With r2SCAN, we obtain for the Pb3Sn2Se2Te3 (110) surface (space group C2/m) (slab thickness = 8.3 Å) an ionization energy of 4.77 eV.

Calculations on the Rb2PdN2O4Cl2 (100) surface (space group Cmce) (slab thickness = 7.6 Å) with HSE06 yield an ionization energy of 6.23 eV.